DFT results

r2SCAN ΔSCF gives a Zn atom (neighbours O at 1.91, 1.96, 1.99 and 2.03 Å; nearest metal Zn at 2.91 Å) in a-InGaZnO4 (cooling rate 270 K/ps) (defect-free, quenched sample 2) (remark: not checked against measurements; a learned potential made the glass) a core-level Zn 2p binding-energy shift (relative to its element's mean in the defect-free film) of -0.02 eV.